gas-phase dissociative electron attachment e⁻ + SnCl3(OEt) → SnCl3⁻ + OEt
functional: r2SCAN-D4//ωB97X-D3(BJ)
remark: not checked against measurements; a structure keeps a stray imaginary mode
reaction threshold energy from thermochemistry at 0 K: -1.18 eV

gas-phase dissociative ionization e⁻ + SiF(OMe)2 → SiF(OMe) + OCH3⁺ (rearranged) + 2 e⁻
functional: r2SCAN-D4//ωB97X-D3(BJ)
remark: not checked against measurements
reaction threshold energy from thermochemistry at 0 K: 10.33 eV

gas-phase DEA pathway of Ga(SiH₃)₃ with Ga(SiH₃)₂⁻ as the ionic fragment and SiH₃ as the neutral fragment
functional: ωB97M-V//ωB97X-D3(BJ)
remark: not checked against measurements
reaction threshold energy from thermochemistry at 0 K: 0.91 eV

reaction CoOBr(g) + e⁻ → CoO⁻(g) + Br(g)
functional: r2SCAN-D4//ωB97X-D3(BJ)
remark: not checked against measurements; a ground state's spin is unsure
reaction threshold energy from thermochemistry at 0 K: 2.12 eV

the gas-phase dissociative ionization e⁻ + SnMe3(SiH3) → SnMe3 + SiH3⁺ + 2 e⁻
functional: ωB97M-V//ωB97X-D3(BJ)
remark: not checked against measurements
reaction threshold energy from thermochemistry at 0 K: 10.86 eV

dissociative electron attachment to gas-phase Si(CF₃) giving Si⁻ + CF₃
functional: ωB97M-V//ωB97X-D3(BJ)
remark: not checked against measurements
reaction threshold energy from thermochemistry at 0 K: 1.65 eV

gas-phase dissociative ionization e⁻ + TiCpCl3 → TiCpCl2⁺ + Cl + 2 e⁻
functional: PBE0-D3(BJ)//ωB97X-D3(BJ)
remark: not checked against measurements
reaction threshold energy from thermochemistry at 0 K: 11.28 eV

the gas-phase dissociative ionization e⁻ + AsH(NHMe)2 → As(NHMe)2⁺ + H + 2 e⁻
functional: PBE0-D3(BJ)//ωB97X-D3(BJ)
remark: not checked against measurements
reaction threshold energy from thermochemistry at 0 K: 8.72 eV

gas-phase ion-pair formation e⁻ + Si(NMe2)(OMe)2 → Si(OMe)2⁺ + NMe2⁻ + e⁻
functional: B2GP-PLYP-D3(BJ)//ωB97X-D3(BJ)
remark: not checked against measurements
reaction threshold energy from thermochemistry at 0 K: 9.92 eV

gas-phase ion-pair formation e⁻ + SnMe3(SMe) → SnMe3⁺ + SMe⁻ + e⁻
functional: PBE0-D3(BJ)//ωB97X-D3(BJ)
remark: not checked against measurements
reaction threshold energy from thermochemistry at 0 K: 7.63 eV

the gas-phase dissociative electron attachment e⁻ + YCl2(NCO) → YCl(NCO)⁻ + Cl
functional: B2GP-PLYP-D3(BJ)//ωB97X-D3(BJ)
remark: not checked against measurements
reaction threshold energy from thermochemistry at 0 K: 3.68 eV

reaction SiH₃Cl(g) + e⁻ → SiH₂Cl⁻(g) + H(g)
functional: ωB97M-V//ωB97X-D3(BJ)
remark: not checked against measurements
reaction threshold energy from thermochemistry at 0 K: 1.98 eV

MoCl₂⁺ + OH⁻ channel in the electron-impact ion-pair dissociation of gas-phase MoCl₂(OH)
functional: ωB97M-V//ωB97X-D3(BJ)
remark: not checked against measurements
reaction threshold energy from thermochemistry at 0 K: 11.24 eV

gas-phase ion-pair formation e⁻ + InMe2(nBu) → InMe(nBu)⁺ + CH3⁻ + e⁻
functional: ωB97M-V//ωB97X-D3(BJ)
remark: not checked against measurements
reaction threshold energy from thermochemistry at 0 K: 8.22 eV

gas-phase dissociative electron attachment e⁻ + Si(OMe)3(OiPr) → Si(OMe)3⁻ + OiPr
functional: PBE0-D3(BJ)//ωB97X-D3(BJ)
remark: not checked against measurements
reaction threshold energy from thermochemistry at 0 K: 3.82 eV

the gas-phase dissociative ionization e⁻ + TaF5(PH3) → TaF4(PH3)⁺ + F + 2 e⁻
functional: r2SCAN-D4//ωB97X-D3(BJ)
remark: not checked against measurements
reaction threshold energy from thermochemistry at 0 K: 12.77 eV

gas-phase ion-pair formation e⁻ + InMe(PH3) → In(PH3)⁺ + CH3⁻ + e⁻
functional: B2GP-PLYP-D3(BJ)//ωB97X-D3(BJ)
remark: not checked against measurements
reaction threshold energy from thermochemistry at 0 K: 7.38 eV

electron-impact dissociative attachment of WF₂Cl₂ gas forming WFCl₂ and F⁻
functional: B2GP-PLYP-D3(BJ)//ωB97X-D3(BJ)
remark: not checked against measurements
reaction threshold energy from thermochemistry at 0 K: 1.68 eV

gas-phase dissociative electron attachment e⁻ + Co(EtCp)H → Co(EtCp)⁻ + H
functional: r2SCAN-D4//ωB97X-D3(BJ)
remark: not checked against measurements
reaction threshold energy from thermochemistry at 0 K: 2.07 eV

gas-phase EI fragmentation pathway ZrF(OH)₂ + e⁻ → [ZrF(OH)]⁺ + OH + 2e⁻
functional: B2GP-PLYP-D3(BJ)//ωB97X-D3(BJ)
remark: not checked against measurements
reaction threshold energy from thermochemistry at 0 K: 12.43 eV

the gas-phase dissociative electron attachment e⁻ + Me2S → CH3SCH2 + H⁻, parent molecule: dimethyl sulfide
functional: r2SCAN-D4//ωB97X-D3(BJ)
remark: not checked against measurements
reaction threshold energy from thermochemistry at 0 K: 3.06 eV

the gas-phase ion-pair formation e⁻ + Ag(C2H4) → Ag⁻ + C2H4⁺ + e⁻
functional: PBE0-D3(BJ)//ωB97X-D3(BJ)
remark: not checked against measurements
reaction threshold energy from thermochemistry at 0 K: 9.19 eV

gas-phase dissociative ionization e⁻ + GaMe(hfac) → GaMe⁺ + hfac + 2 e⁻, hfac: hexafluoroacetylacetonato
functional: PBE0-D3(BJ)//ωB97X-D3(BJ)
remark: not checked against measurements
reaction threshold energy from thermochemistry at 0 K: 11.12 eV

gas-phase dissociative electron attachment e⁻ + SiH3(vinyl) → SiH2(vinyl) + H⁻
functional: r2SCAN-D4//ωB97X-D3(BJ)
remark: not checked against measurements
reaction threshold energy from thermochemistry at 0 K: 2.92 eV

dissociative electron attachment to gas-phase Ga(OH) giving Ga⁻ + OH
functional: ωB97M-V//ωB97X-D3(BJ)
remark: not checked against measurements; an atom's spin-orbit lowering may be too small
reaction threshold energy from thermochemistry at 0 K: 4.48 eV

the gas-phase dissociative ionization e⁻ + Mg(NH2)(NEtMe) → Mg(NH2) + NEtMe⁺ (rearranged) + 2 e⁻
functional: CCSD(T)//ωB97X-D3(BJ)
remark: not checked against measurements
reaction threshold energy from thermochemistry at 0 K: 8.28 eV

gas-phase dissociative ionization e⁻ + ZnMe(NEt2) → Zn(NEt2) + CH3⁺ + 2 e⁻
functional: r2SCAN-D4//ωB97X-D3(BJ)
remark: not checked against measurements
reaction threshold energy from thermochemistry at 0 K: 13.21 eV

gas-phase dissociative ionization e⁻ + InMe(iBu) → In(iBu)⁺ + CH3 + 2 e⁻
functional: ωB97M-V//ωB97X-D3(BJ)
remark: not checked against measurements
reaction threshold energy from thermochemistry at 0 K: 8.01 eV

gas-phase dissociative electron attachment e⁻ + HfCl3(SMe) → HfCl2(SMe) + Cl⁻
functional: PBE0-D3(BJ)//ωB97X-D3(BJ)
remark: not checked against measurements
reaction threshold energy from thermochemistry at 0 K: 1.74 eV

gas-phase dissociative electron attachment e⁻ + GeMe3(vinyl) → GeMe2(vinyl) + CH3⁻
functional: CCSD(T)//ωB97X-D3(BJ)
remark: not checked against measurements
reaction threshold energy from thermochemistry at 0 K: 3.37 eV

the gas-phase dissociative ionization e⁻ + HfCl(OH)2 → HfCl(OH)⁺ + OH + 2 e⁻
functional: B2GP-PLYP-D3(BJ)//ωB97X-D3(BJ)
remark: not checked against measurements
reaction threshold energy from thermochemistry at 0 K: 12.61 eV

gas-phase dissociative ionization e⁻ + BCl(NEtMe) → B(NEtMe)⁺ + Cl + 2 e⁻
functional: r2SCAN-D4//ωB97X-D3(BJ)
remark: not checked against measurements
reaction threshold energy from thermochemistry at 0 K: 11.77 eV